Task: estimate the HSE06 result for C_N-Vac_N in beta-trisilicon tetranitride (charge -1, spin 1/2, on the N site with 3 Si at a mean 1.73 Å and the N site with 3 Si at a mean 1.74 Å, about Cs symmetry, nucleus: N with 3 Si at 1.73 to 1.74 Å, 4.16 Å from the atom with the most spin, mean of 2 alike).
Answer: principal ¹⁴N hyperfine value (smallest in size) 1.98 MHz, principal ¹⁴N hyperfine value (middle in size) 2.01 MHz, principal ¹⁴N hyperfine value (largest in size) 2.59 MHz and core-polarization part of the isotropic ¹⁴N hyperfine coupling -0.10 MHz